Calculated properties

rutile vanadium(IV) oxide, (100) facet, 9.1 Å thick layer by DFT (PBEsol) => density of states N(E) averaged over approximately EF ± 0.2 eV 0.463 states/eV per atom, spin polarization P close to the Fermi level 80.69 %, largest on-site spin moment 1.338 Bohr magnetons
SnPb4S5 [Immm, no. 71], neutral missing sulfur atom (v_S) (site 3 of 3), calculated in a cell of 30 atoms by TPSS => computed energy gap between occupied and unoccupied states 0.069 eV